DFT results

PBEsol + transition-state theory with r2SCAN vibrations predicts that Pd<sub>2</sub>Al<sub>3</sub> (P-3m1, no. 164) (off-stoichiometric, +0.2 at.% Al) (remark: the same calculation in r2SCAN missed its lab check on diffusion in compounds; a lower path may exist) has an activation energy for net-transport (non-tracer) diffusion of Al along the c axis at 300 °C of 0.67 eV, a log₁₀ of the c-axis Al diffusivity for net mass transport (not the tracer diffusivity) in cm²/s at 100 °C of -11.9, a log₁₀ of the c-axis Al diffusivity for net mass transport (not the tracer diffusivity) in cm²/s at 300 °C of -8.6 and a log₁₀ of the c-axis Al diffusivity for net mass transport (not the tracer diffusivity) in cm²/s at 400 °C of -7.7.
RPBE + transition-state theory with r2SCAN vibrations predicts that Ni<sub>5</sub>Al<sub>3</sub> (Cmmm, no. 65) (no deviation from stoichiometry, axial ratio b/a greater than 1) (remark: the same calculation in r2SCAN missed its lab check on diffusion in compounds; a lower path may exist) has an activation energy for net-transport (non-tracer) diffusion of Al along the c axis at 300 °C of 2.57 eV, a log₁₀ of the c-axis Al diffusivity for net mass transport (not the tracer diffusivity) in cm²/s at 100 °C of -35.7, a log₁₀ of the c-axis Al diffusivity for net mass transport (not the tracer diffusivity) in cm²/s at 300 °C of -23.6 and a log₁₀ of the c-axis Al diffusivity for net mass transport (not the tracer diffusivity) in cm²/s at 400 °C of -20.2.
r2SCAN + transition-state theory with r2SCAN vibrations predicts that CuAl (C2/m, no. 12) (stoichiometric composition, β = 125°) (remark: this method missed its lab check on diffusion in compounds; leaves out a mechanism that could be faster; a lower path may exist) has an E<sub>a</sub> of the net-transport (non-tracer) diffusivity of Al along a at 300 °C of 1.99 eV, a log10 of the mass-transport (non-tracer) diffusion coefficient of Al along the a axis in cm²/s at 100 °C of -27.4, a log10 of the mass-transport (non-tracer) diffusion coefficient of Al along the a axis in cm²/s at 300 °C of -18.1, a log10 of the mass-transport (non-tracer) diffusion coefficient of Al along the a axis in cm²/s at 400 °C of -15.5, a D<sub>0</sub> of Al along the a axis for net transport (not tracer diffusion) of 0.2 cm²/s and an activation volume for net-transport (non-tracer) diffusion of Al along the a axis of 0.94 atomic volumes.
RPBE + transition-state theory with r2SCAN vibrations gives Al<sub>2</sub>Ti (Cmmm, no. 65) (no deviation from stoichiometry, axial ratio b/a greater than 1) (remark: the same calculation in r2SCAN missed its lab check on diffusion in compounds; a lower path may exist) an activation energy for net-transport (not tracer) diffusion of Al along the b axis at 300 °C of 3.08 eV, a lg D of Al parallel to b at 100 °C, mass-transport diffusivity rather than tracer diffusivity, D in cm² s⁻¹ of -42.1, a lg D of Al parallel to b at 300 °C, mass-transport diffusivity rather than tracer diffusivity, D in cm² s⁻¹ of -27.6 and a lg D of Al parallel to b at 400 °C, mass-transport diffusivity rather than tracer diffusivity, D in cm² s⁻¹ of -23.6.